## CoCuAl2 (space group Cmme)
EAM (force field) results
remark: doubtful: it relaxed to a cell whose proportions differ from the given one's by over 8%
compression modulus: 93 GPa